WC-type TaN, vacancy-assisted diffusion of substitutional Mg on Ta sites, path: the lowest for long-range travel within one plane
functional: PBEsol
remark: not checked against measurements
activation barrier for hopping: 3.12 eV
migration volume ΔVm = ∂Em/∂P: 0.1 Å³
biaxial strain sensitivity of the activation energy for migration, (001) plane, tension positive: -39 meV/%
(∂Em/∂ε)_min over orientations, uniaxial stress along [100], tension positive: -47 meV/%
maximum strain derivative of the migration barrier over orientations, uniaxial stress along [100] (tensile strain positive): 44 meV/%

Au, vacancy-assisted diffusion of substitutional Co on Au sites, path: the lowest for long-range travel
functional: PBEsol
activation barrier for hopping: 0.89 eV

Ti₂AlC (space group P6₃/mmc), Ag hopping between interstitial positions
functional: PBEsol on r2SCAN geometries
remark: not checked against measurements
migration barrier within the (001) plane: 0.29 eV
upper bound on the barrier to 3D long-range migration, Em: 7.80 eV
solution energy at the highest saddle point, relative to bulk Ag: 1.43 eV

Ta₄N₅ (space group I4/m), Co hopping between interstitial positions
functional: RPBE on r2SCAN geometries
remark: not checked against measurements; a lower path may be missing
activation energy for migration in three dimensions: 4.12 eV
solution energy at the highest saddle point, relative to bulk Co: 6.45 eV

β-Si₃N₄, Al hopping between interstitial positions, path: the lowest for long-range travel along one line, charge +3
functional: HSE06
remark: not checked against measurements
activation barrier for hopping: 0.24 eV
migration volume ΔVm = ∂Em/∂P: 0.8 Å³
biaxial strain sensitivity of the activation energy for migration, (001) plane, tension positive: -47 meV/%
dE_m/dε (uniaxial stress ∥ [100], tensile ε > 0): -13 meV/%

Al₃Sc (space group Pm3̄m), Ir diffusing by the vacancy mechanism, on Al's site, paired with a vacancy of Al
functional: optB86b-vdW on r2SCAN geometries
remark: not checked against measurements; activation energies built on it missed their lab check
activation energy for migration in three dimensions: 1.79 eV
highest saddle-point energy for solute jumps, relative to the most stable solute–vacancy pair: 1.79 eV

hcp Ru (space group P63/mmc), Si migration by the vacancy mechanism, path: the lowest for long-range travel, on Ru's site, paired with a vacancy of Ru
functional: r2SCAN
activation barrier for hopping: 1.77 eV

monoclinic HfO₂, Mo hopping between interstitial positions, path: the lowest for long-range travel along one line, charge +2
functional: r2SCAN
remark: not checked against measurements
activation barrier for hopping: 2.89 eV